Calculated properties

LC-ωPBE run on Ru₂SbAsS₂ in P2₁, #4 (remark: doubtful: it includes the strain energy of another functional's geometry) finished: alloy formation enthalpy from the P21 parent compounds RuAsS and RuSbS = 15.44 meV/atom